Computed values

With PBEsol, we obtain for K2CdSnBi2 (P3m1) (lattice parameters set to K2PbSnBi2 values) a mean distance to the nearest neighbour of 3.125 Å and a mean distance from the Cd site to its 3 nearest neighbours of 2.730 Å.